Simulation summary

Compound  Symmetry  Case  Theory  Remark  Voronoi atomic spin population ρ [electrons]
diamond cubic silicon  -  Si interstitial (Si_i), charge -1, spin 1/2, about C2v symmetry, nucleus: Si with 4 Si at 2.36 Å, 5.37 Å from the atom with the most spin, mean of 4 alike  PBEsol on HSE06 geometries  probably depends on the cell's size; sensitive to the k-mesh  0.003
4H-silicon carbide  P63mc, no. 186  C vacancy defect adjacent to a Si antisite on the C site (VC–SiC), 4H polytype, charge +1, spin 1/2, on the quasi-cubic site of C and the quasi-cubic site of C, about C1 symmetry, nucleus: Si with 4 Si at 2.16 to 2.21 Å, part of the defect, 3.5 Å from the atom with the most spin  PBEsol on HSE06 geometries  -  0.028